We ran r2SCAN with a full core hole on an O atom (neighbours Ga at 1.79 Å (which has 4 O), Zn at 1.93 Å (4 O), Zn at 1.97 Å (4 O)) in amorphous Ga-Zn oxide (Ga:Zn = 1:2) (defect-free, quenched sample 3, 1 eV broadening, energy scale calibrated to ZnO's measured peak) (remark: not checked against measurements; a learned potential made the glass) and found that its cross section at the 1st of 2 maxima in the O K-edge NEXAFS spectrum is 1.04 Mb and its cross section at the 2nd of 2 maxima in the O K-edge NEXAFS is 1.08 Mb.
When an O atom (neighbours Zn at 1.97 Å (which has 4 O), Zn at 2.08 Å (4 O), In at 2.12 Å (5 O), In at 2.23 Å (6 O)) in amorphous In-Zn-O with In:Zn = 2:1 (defect-free, quenched sample 6, 1 eV broadening, energy scale calibrated to ZnO's measured peak) is calculated with r2SCAN with a full core hole (remark: not checked against measurements; a learned potential made the glass), the cross section at the 1st of 3 maxima in the O K-edge NEXAFS spectrum is 1.03 Mb, the cross section at the 2nd of 3 maxima in the O K-edge NEXAFS is 0.82 Mb and the O K-edge XAS peak height (absolute cross section, 3rd of 3 peaks) is 0.50 Mb.
We ran r2SCAN with half a core hole on an O atom (of a hydroxyl; neighbours Zn at 1.97 Å (which has 5 O), Zn at 2.07 Å (5 O), Zn at 2.09 Å (5 O); H at 0.970 Å; 0.97 Å from the defect) at interstitial H (charge +1; as a hydroxyl; nearest metals Zn at 2.4 Å, Zn at 2.4 Å, Zn at 2.5 Å, Zn at 2.7 Å and In at 2.7 Å) in a-InGaZnO (In:Ga:Zn = 1:1:4) (1 eV broadening, energy scale calibrated to ZnO's measured peak) (remark: not checked against measurements; a learned potential made the glass) and found that its cross section at the 1st of 2 maxima in the O K-edge NEXAFS spectrum is 1.40 Mb and its cross section at the 2nd of 2 maxima in the O K-edge NEXAFS is 0.99 Mb.
We ran r2SCAN with half a core hole on an O atom (neighbours In at 2.12 Å (which has 6 O), In at 2.15 Å (6 O), In at 2.15 Å (6 O), In at 2.49 Å (6 O)) in amorphous In-Ga-Zn oxide (In:Ga:Zn = 10:1:1) (defect-free, quenched sample 6, 1 eV broadening, energy scale calibrated to ZnO's measured peak) (remark: not checked against measurements; a learned potential made the glass) and found that its cross section at the 1st of 2 maxima in the O K-edge NEXAFS spectrum is 0.94 Mb and its cross section at the 2nd of 2 maxima in the O K-edge NEXAFS is 0.95 Mb.
When an O atom (neighbours Ga at 1.84 Å (which has 4 O), Ga at 1.85 Å (4 O), Ga at 1.97 Å (5 O)) in amorphous In-Ga-O with In:Ga = 1:5 (defect-free, quenched sample 1, 1 eV broadening, energy scale calibrated to ZnO's measured peak) is calculated with LAK with a full core hole on r2SCAN geometries (remark: not checked against measurements; a learned potential made the glass), the cross section at the 1st of 2 maxima in the O K-edge NEXAFS spectrum is 1.29 Mb and the cross section at the 2nd of 2 maxima in the O K-edge NEXAFS is 0.67 Mb.
When an O atom (neighbours Ga at 1.90 Å (which has 4 O), Zn at 1.96 Å (4 O), In at 2.13 Å (5 O), Zn at 2.14 Å (4 O); 2.1 Å from the defect) at an O vacancy (charge +2; the missing O was bonded to 1 Ga and 2 Zn; nearest metals Zn at 2.0 Å, Ga at 2.1 Å, Zn at 2.3 Å, In at 3.5 Å and Ga at 3.6 Å) in a-InGaZnO (In:Ga:Zn = 4:2:3) (1 eV broadening, energy scale calibrated to ZnO's measured peak) is calculated with r2SCAN with half a core hole (remark: not checked against measurements; a learned potential made the glass), the cross section at the 1st of 3 maxima in the O K-edge NEXAFS spectrum is 1.20 Mb, the cross section at the 2nd of 3 maxima in the O K-edge NEXAFS is 0.78 Mb and the O K-edge XAS peak height (absolute cross section, 3rd of 3 peaks) is 0.75 Mb.
When the mean spectrum of 8 random O atoms in amorphous In-Ga-Zn oxide (In:Ga:Zn = 1:3:2) (defect-free, quenched sample 5, 1 eV broadening, energy scale calibrated to ZnO's measured peak) is calculated with LAK with a full core hole on r2SCAN geometries (remark: not checked against measurements; a learned potential made the glass), the height of the only peak in the O K-edge absorption cross-section is 1.04 Mb.
When an O atom (neighbours Zn at 1.90 Å (which has 4 O), Zn at 1.92 Å (4 O), Zn at 1.97 Å (4 O), Zn at 2.05 Å (4 O)) in a-InGaZnO (In:Ga:Zn = 1:1:2) (defect-free, quenched sample 5, 1 eV broadening, energy scale calibrated to ZnO's measured peak) is calculated with r2SCAN with a full core hole (remark: not checked against measurements; a learned potential made the glass), the cross section at the 1st of 3 maxima in the O K-edge NEXAFS spectrum is 1.07 Mb, the cross section at the 2nd of 3 maxima in the O K-edge NEXAFS is 0.94 Mb and the O K-edge XAS peak height (absolute cross section, 3rd of 3 peaks) is 0.47 Mb.
We ran LAK with a full core hole on r2SCAN geometries on an O atom (neighbours Ga at 1.86 Å (which has 4 O), In at 2.24 Å (5 O), In at 2.26 Å (7 O), In at 2.32 Å (5 O)) in a-InGaZnO (In:Ga:Zn = 3:2:1) (defect-free, quenched sample 6, 1 eV broadening, energy scale calibrated to ZnO's measured peak) (remark: not checked against measurements; a learned potential made the glass) and found that its cross section at the 1st of 3 maxima in the O K-edge NEXAFS spectrum is 1.01 Mb, its cross section at the 2nd of 3 maxima in the O K-edge NEXAFS is 0.65 Mb and its O K-edge XAS peak height (absolute cross section, 3rd of 3 peaks) is 0.74 Mb.
We ran r2SCAN with a full core hole on an O atom (neighbours In at 2.03 Å (which has 5 O), In at 2.06 Å (5 O), In at 2.12 Å (5 O)) in amorphous In-Zn-O with In:Zn = 5:1 (defect-free, quenched sample 5, 1 eV broadening, energy scale calibrated to ZnO's measured peak) (remark: not checked against measurements; a learned potential made the glass) and found that its cross section at the 1st of 2 maxima in the O K-edge NEXAFS spectrum is 1.06 Mb and its cross section at the 2nd of 2 maxima in the O K-edge NEXAFS is 0.76 Mb.
We ran r2SCAN with a full core hole on an O atom (neighbours Ga at 1.80 Å (which has 5 O), In at 2.03 Å (6 O), In at 2.11 Å (6 O); 3.92 Å from the defect) at an O vacancy (charge 0; the missing O was bonded to 1 In, 1 Ga and 2 Zn; nearest metals Ga at 1.3 Å, Zn at 1.8 Å, Zn at 1.9 Å, In at 2.4 Å and In at 3.3 Å) in amorphous In-Ga-Zn oxide (In:Ga:Zn = 2:3:1) (1 eV broadening, energy scale calibrated to ZnO's measured peak) (remark: not checked against measurements; a learned potential made the glass) and found that its cross section at the 1st of 3 maxima in the O K-edge NEXAFS spectrum is 0.60 Mb, its cross section at the 2nd of 3 maxima in the O K-edge NEXAFS is 1.11 Mb and its O K-edge XAS peak height (absolute cross section, 3rd of 3 peaks) is 0.36 Mb.
When an O atom (neighbours Ga at 1.79 Å (which has 4 O), In at 2.05 Å (5 O), In at 2.22 Å (6 O)) in a-InGaZnO (In:Ga:Zn = 4:1:1) (defect-free, quenched sample 5, 1 eV broadening, energy scale calibrated to ZnO's measured peak) is calculated with r2SCAN with half a core hole (remark: not checked against measurements; a learned potential made the glass), the cross section at the 1st of 3 maxima in the O K-edge NEXAFS spectrum is 0.99 Mb, the cross section at the 2nd of 3 maxima in the O K-edge NEXAFS is 0.89 Mb and the O K-edge XAS peak height (absolute cross section, 3rd of 3 peaks) is 0.50 Mb.
We ran r2SCAN with half a core hole on an O atom (neighbours Ga at 1.88 Å (which has 5 O), Zn at 1.91 Å (4 O), Zn at 1.98 Å (5 O), Zn at 2.34 Å (5 O)) in amorphous Ga-Zn-O with Ga:Zn = 1:1 (defect-free, quenched sample 4, 1 eV broadening, energy scale calibrated to ZnO's measured peak) (remark: not checked against measurements; a learned potential made the glass) and found that its cross section at the 1st of 3 maxima in the O K-edge NEXAFS spectrum is 1.10 Mb, its cross section at the 2nd of 3 maxima in the O K-edge NEXAFS is 1.09 Mb and its O K-edge XAS peak height (absolute cross section, 3rd of 3 peaks) is 0.73 Mb.
We ran LAK with a full core hole on r2SCAN geometries on an O atom (neighbours Ga at 1.85 Å (which has 4 O), Ga at 1.92 Å (4 O), In at 2.11 Å (5 O); 2.26 Å from the defect) at an O vacancy (charge +2; the missing O was bonded to 1 In and 2 Ga; nearest metals Ga at 2.0 Å, Ga at 2.3 Å, In at 2.5 Å, Ga at 2.9 Å and Ga at 3.1 Å) in amorphous In-Ga-O with In:Ga = 1:2 (1 eV broadening, energy scale calibrated to ZnO's measured peak) (remark: not checked against measurements; a learned potential made the glass) and found that its cross section at the 1st of 4 maxima in the O K-edge NEXAFS spectrum is 0.89 Mb, its cross section at the 2nd of 4 maxima in the O K-edge NEXAFS is 0.95 Mb, its O K-edge XAS peak height (absolute cross section, 3rd of 4 peaks) is 1.00 Mb and its cross section at the 4th of 4 maxima in the O K-edge XANES is 0.31 Mb.
We ran LAK with a full core hole on r2SCAN geometries on an O atom (neighbours Zn at 1.91 Å (which has 4 O), In at 2.07 Å (4 O), In at 2.20 Å (5 O); 2.87 Å from the defect) at an O vacancy (charge 0; the missing O was bonded to 3 In; nearest metals In at 1.8 Å, In at 1.9 Å, In at 2.3 Å, Ga at 3.2 Å and Zn at 3.6 Å) in a-InGaZnO4 (low density, 4.75 g/cc) (1 eV broadening, energy scale calibrated to ZnO's measured peak) (remark: not checked against measurements; a learned potential made the glass) and found that its cross section at the 1st of 3 maxima in the O K-edge NEXAFS spectrum is 0.75 Mb, its cross section at the 2nd of 3 maxima in the O K-edge NEXAFS is 0.59 Mb and its O K-edge XAS peak height (absolute cross section, 3rd of 3 peaks) is 0.44 Mb.
When an O atom (neighbours In at 2.14 Å (which has 5 O), In at 2.15 Å (4 O), In at 2.16 Å (4 O); 1.53 Å from the defect) at an O vacancy (charge +2; the missing O was bonded to 4 In; nearest metals In at 1.7 Å, In at 2.5 Å, In at 2.7 Å, In at 2.7 Å and Zn at 3.5 Å) in amorphous In-Zn-O with In:Zn = 1:1 (1 eV broadening, energy scale calibrated to ZnO's measured peak) is calculated with LAK with a full core hole on r2SCAN geometries (remark: not checked against measurements; a learned potential made the glass; the structure isn't a minimum in HSE06), the cross section at the 1st of 2 maxima in the O K-edge NEXAFS spectrum is 1.38 Mb and the cross section at the 2nd of 2 maxima in the O K-edge NEXAFS is 0.62 Mb.
When an O atom (neighbours Ga at 1.90 Å (which has 4 O), Zn at 1.99 Å (4 O), Zn at 2.00 Å (5 O), In at 2.19 Å (5 O)) in a-InGaZnO (In:Ga:Zn = 1:2:1) (defect-free, quenched sample 5, rearranged to a lower form, 1 eV broadening, energy scale calibrated to ZnO's measured peak) is calculated with r2SCAN with half a core hole (remark: not checked against measurements; a learned potential made the glass), the cross section at the 1st of 3 maxima in the O K-edge NEXAFS spectrum is 1.32 Mb, the cross section at the 2nd of 3 maxima in the O K-edge NEXAFS is 0.70 Mb and the O K-edge XAS peak height (absolute cross section, 3rd of 3 peaks) is 0.56 Mb.
When an O atom (neighbours Ga at 1.88 Å (which has 4 O), In at 2.18 Å (5 O), In at 2.25 Å (4 O), In at 2.34 Å (5 O); 2.6 Å from the defect) at an O vacancy (charge 0; the missing O was bonded to 3 In; nearest metals In at 1.9 Å, In at 2.0 Å, In at 2.6 Å, Ga at 2.7 Å and Ga at 3.2 Å) in a-InGaZnO (In:Ga:Zn = 2:1:3) (1 eV broadening, energy scale calibrated to ZnO's measured peak) is calculated with r2SCAN with a full core hole (remark: not checked against measurements; a learned potential made the glass), the cross section at the 1st of 4 maxima in the O K-edge NEXAFS spectrum is 0.90 Mb, the cross section at the 2nd of 4 maxima in the O K-edge NEXAFS is 0.84 Mb, the O K-edge XAS peak height (absolute cross section, 3rd of 4 peaks) is 0.64 Mb and the cross section at the 4th of 4 maxima in the O K-edge XANES is 0.39 Mb.
We ran r2SCAN with a full core hole on an O atom (neighbours Ga at 1.84 Å (which has 4 O), Zn at 1.91 Å (3 O), Zn at 1.99 Å (4 O); 3.03 Å from the defect) at an O vacancy (charge +2; the missing O was bonded to 1 Ga and 3 Zn; nearest metals Zn at 2.3 Å, Zn at 2.4 Å, Zn at 2.5 Å, Ga at 3.1 Å and Zn at 3.4 Å) in amorphous Ga-Zn-O with Ga:Zn = 1:5 (1 eV broadening, energy scale calibrated to ZnO's measured peak) (remark: not checked against measurements; a learned potential made the glass; includes a lasting rearrangement of the glass) and found that its cross section at the 1st of 2 maxima in the O K-edge NEXAFS spectrum is 1.12 Mb and its cross section at the 2nd of 2 maxima in the O K-edge NEXAFS is 0.47 Mb.
We ran r2SCAN with a full core hole on an O atom (neighbours Ga at 1.82 Å (which has 5 O), Zn at 1.95 Å (5 O), In at 2.21 Å (6 O)) in a-InGaZnO (In:Ga:Zn = 3:1:1) (defect-free, quenched sample 7, 1 eV broadening, energy scale calibrated to ZnO's measured peak) (remark: not checked against measurements; a learned potential made the glass) and found that its cross section at the 1st of 3 maxima in the O K-edge NEXAFS spectrum is 1.16 Mb, its cross section at the 2nd of 3 maxima in the O K-edge NEXAFS is 0.64 Mb and its O K-edge XAS peak height (absolute cross section, 3rd of 3 peaks) is 0.67 Mb.
We ran LAK with a full core hole on r2SCAN geometries on an O atom (neighbours Ga at 1.86 Å (which has 4 O), Ga at 1.91 Å (5 O), In at 2.17 Å (5 O)) in a-InGaZnO (In:Ga:Zn = 1:4:1) (defect-free, quenched sample 3, 1 eV broadening, energy scale calibrated to ZnO's measured peak) (remark: not checked against measurements; a learned potential made the glass) and found that its cross section at the 1st of 5 maxima in the O K-edge NEXAFS spectrum is 0.89 Mb, its cross section at the 2nd of 5 maxima in the O K-edge NEXAFS is 0.72 Mb, its O K-edge XAS peak height (absolute cross section, 3rd of 5 peaks) is 0.73 Mb, its cross section at the 4th of 5 maxima in the O K-edge XANES is 0.74 Mb and its cross section at the 5th of 5 maxima in the O K-edge XANES is 0.42 Mb.
We ran r2SCAN with half a core hole on an O atom (neighbours Ga at 1.85 Å (which has 4 O), Ga at 1.87 Å (4 O), Ga at 1.91 Å (4 O)) in amorphous Ga-Zn-O with Ga:Zn = 5:1 (defect-free, quenched sample 4, 1 eV broadening, energy scale calibrated to ZnO's measured peak) (remark: not checked against measurements; a learned potential made the glass) and found that its cross section at the 1st of 4 maxima in the O K-edge NEXAFS spectrum is 1.27 Mb, its cross section at the 2nd of 4 maxima in the O K-edge NEXAFS is 1.02 Mb, its O K-edge XAS peak height (absolute cross section, 3rd of 4 peaks) is 0.98 Mb and its cross section at the 4th of 4 maxima in the O K-edge XANES is 0.51 Mb.
When an O atom (neighbours In at 2.08 Å (which has 5 O), In at 2.10 Å (6 O), In at 2.13 Å (5 O); 2.38 Å from the defect) at an O vacancy (charge +2; the missing O was bonded to 3 In and 1 Ga; nearest metals In at 2.1 Å, Ga at 2.2 Å, In at 2.3 Å, In at 2.6 Å and Ga at 3.4 Å) in amorphous In-Ga-O with In:Ga = 1:1 (1 eV broadening, energy scale calibrated to ZnO's measured peak) is calculated with r2SCAN with half a core hole (remark: not checked against measurements; a learned potential made the glass), the cross section at the 1st of 3 maxima in the O K-edge NEXAFS spectrum is 1.18 Mb, the cross section at the 2nd of 3 maxima in the O K-edge NEXAFS is 0.64 Mb and the O K-edge XAS peak height (absolute cross section, 3rd of 3 peaks) is 0.73 Mb.
We ran r2SCAN with half a core hole on an O atom (neighbours Zn at 1.91 Å (which has 4 O), Zn at 1.95 Å (5 O), In at 2.05 Å (5 O)) in a-InGaZnO (In:Ga:Zn = 2:2:1) (defect-free, quenched sample 5, rearranged to a lower form, 1 eV broadening, energy scale calibrated to ZnO's measured peak) (remark: not checked against measurements; a learned potential made the glass) and found that its cross section at the 1st of 5 maxima in the O K-edge NEXAFS spectrum is 0.68 Mb, its cross section at the 2nd of 5 maxima in the O K-edge NEXAFS is 0.93 Mb, its O K-edge XAS peak height (absolute cross section, 3rd of 5 peaks) is 0.88 Mb, its cross section at the 4th of 5 maxima in the O K-edge XANES is 0.80 Mb and its cross section at the 5th of 5 maxima in the O K-edge XANES is 0.44 Mb.
When an O atom (neighbours Zn at 1.93 Å (which has 4 O), Zn at 1.96 Å (4 O), Zn at 1.99 Å (4 O), Zn at 2.04 Å (4 O)) in a-InGaZnO (In:Ga:Zn = 1:3:6) (defect-free, quenched sample 6, 1 eV broadening, energy scale calibrated to ZnO's measured peak) is calculated with r2SCAN with half a core hole (remark: not checked against measurements; a learned potential made the glass), the cross section at the 1st of 3 maxima in the O K-edge NEXAFS spectrum is 1.36 Mb, the cross section at the 2nd of 3 maxima in the O K-edge NEXAFS is 0.67 Mb and the O K-edge XAS peak height (absolute cross section, 3rd of 3 peaks) is 0.62 Mb.
When an O atom (neighbours In at 2.20 Å (which has 6 O), In at 2.21 Å (6 O), In at 2.23 Å (6 O), In at 2.31 Å (6 O)) in In2O3 (amorphous) (defect-free, quenched sample 6, 1 eV broadening, energy scale calibrated to ZnO's measured peak) is calculated with r2SCAN with half a core hole (remark: not checked against measurements; a learned potential made the glass), the cross section at the 1st of 3 maxima in the O K-edge NEXAFS spectrum is 1.27 Mb, the cross section at the 2nd of 3 maxima in the O K-edge NEXAFS is 1.08 Mb and the O K-edge XAS peak height (absolute cross section, 3rd of 3 peaks) is 0.42 Mb.
When an O atom (neighbours Zn at 1.93 Å (which has 4 O), Zn at 2.01 Å (5 O), Zn at 2.10 Å (4 O), In at 2.14 Å (5 O); 2.03 Å from the defect) at an O vacancy (charge +2; the missing O was bonded to 2 In and 2 Zn; nearest metals In at 2.4 Å, In at 2.4 Å, Zn at 2.5 Å, Zn at 2.5 Å and Zn at 2.8 Å) in amorphous In-Zn-O with In:Zn = 1:2 (1 eV broadening, energy scale calibrated to ZnO's measured peak) is calculated with LAK with a full core hole on r2SCAN geometries (remark: not checked against measurements; a learned potential made the glass; includes a lasting rearrangement of the glass), the cross section at the 1st of 2 maxima in the O K-edge NEXAFS spectrum is 1.06 Mb and the cross section at the 2nd of 2 maxima in the O K-edge NEXAFS is 0.95 Mb.
We ran r2SCAN with a full core hole on an O atom (neighbours Ga at 1.85 Å (which has 5 O), Ga at 1.89 Å (4 O), Ga at 1.90 Å (5 O); 2.39 Å from the defect) at an O vacancy (charge +2; the missing O was bonded to 4 Ga; nearest metals Ga at 2.0 Å, Ga at 2.1 Å, Ga at 2.5 Å, Ga at 2.7 Å and Ga at 3.1 Å) in Ga2O3 (amorphous) (1 eV broadening, energy scale calibrated to ZnO's measured peak) (remark: not checked against measurements; a learned potential made the glass) and found that its cross section at the 1st of 3 maxima in the O K-edge NEXAFS spectrum is 1.36 Mb, its cross section at the 2nd of 3 maxima in the O K-edge NEXAFS is 1.02 Mb and its O K-edge XAS peak height (absolute cross section, 3rd of 3 peaks) is 0.46 Mb.
When an O atom (neighbours In at 2.10 Å (which has 4 O), In at 2.17 Å (4 O), In at 2.18 Å (6 O), In at 2.25 Å (7 O); 2.7 Å from the defect) at an O vacancy (charge 0; the missing O was bonded to 4 In; nearest metals In at 1.7 Å, In at 2.2 Å, In at 2.4 Å, In at 2.8 Å and In at 3.3 Å) in amorphous In-Ga-O with In:Ga = 3:1 (1 eV broadening, energy scale calibrated to ZnO's measured peak) is calculated with r2SCAN with half a core hole (remark: not checked against measurements; a learned potential made the glass; it may ionize in a larger cell), the cross section at the 1st of 3 maxima in the O K-edge NEXAFS spectrum is 1.11 Mb, the cross section at the 2nd of 3 maxima in the O K-edge NEXAFS is 0.94 Mb and the O K-edge XAS peak height (absolute cross section, 3rd of 3 peaks) is 0.85 Mb.
We ran r2SCAN with half a core hole on an O atom (neighbours Ga at 1.83 Å (which has 4 O), Ga at 1.88 Å (5 O), Ga at 1.91 Å (4 O); 3.2 Å from the defect) at an O vacancy (charge 0; the missing O was bonded to 2 Ga and 1 Zn; nearest metals Ga at 1.5 Å, Ga at 1.6 Å, Zn at 3.3 Å, Ga at 3.3 Å and Ga at 3.5 Å) in amorphous Ga-Zn oxide (Ga:Zn = 2:1) (1 eV broadening, energy scale calibrated to ZnO's measured peak) (remark: not checked against measurements; a learned potential made the glass) and found that its cross section at the 1st of 3 maxima in the O K-edge NEXAFS spectrum is 0.90 Mb, its cross section at the 2nd of 3 maxima in the O K-edge NEXAFS is 1.06 Mb and its O K-edge XAS peak height (absolute cross section, 3rd of 3 peaks) is 1.12 Mb.
We ran r2SCAN with a full core hole on an O atom (neighbours Zn at 2.03 Å (which has 5 O), Zn at 2.06 Å (5 O), In at 2.08 Å (5 O), In at 2.32 Å (5 O)) in a-InGaZnO (In:Ga:Zn = 5:1:3) (defect-free, quenched sample 6, 1 eV broadening, energy scale calibrated to ZnO's measured peak) (remark: not checked against measurements; a learned potential made the glass) and found that its cross section at the 1st of 5 maxima in the O K-edge NEXAFS spectrum is 0.95 Mb, its cross section at the 2nd of 5 maxima in the O K-edge NEXAFS is 0.71 Mb, its O K-edge XAS peak height (absolute cross section, 3rd of 5 peaks) is 0.68 Mb, its cross section at the 4th of 5 maxima in the O K-edge XANES is 0.44 Mb and its cross section at the 5th of 5 maxima in the O K-edge XANES is 0.45 Mb.
We ran LAK with a full core hole on r2SCAN geometries on an O atom (of a hydroxyl; neighbours Ga at 1.98 Å (which has 4 O), Zn at 2.26 Å (5 O), In at 2.28 Å (6 O); H at 1.016 Å; 1.02 Å from the defect) at interstitial H (charge +1; as a hydroxyl; nearest metals Ga at 2.3 Å, Zn at 2.5 Å, In at 2.7 Å, Ga at 2.7 Å and Zn at 2.8 Å) in amorphous In-Ga-Zn oxide (In:Ga:Zn = 2:1:1) (1 eV broadening, energy scale calibrated to ZnO's measured peak) (remark: not checked against measurements; a learned potential made the glass) and found that its cross section at the 1st of 3 maxima in the O K-edge NEXAFS spectrum is 1.08 Mb, its cross section at the 2nd of 3 maxima in the O K-edge NEXAFS is 1.53 Mb and its O K-edge XAS peak height (absolute cross section, 3rd of 3 peaks) is 0.39 Mb.